DFT results

* ScPb$_{2}$TaO$_{6}$ (space group I4/m, #87), 6 GPa: optB88-vdW (remark: doubtful: it includes the strain energy of another functional's geometry) enthalpy difference with respect to the Fm-3m structure -23.13 meV/atom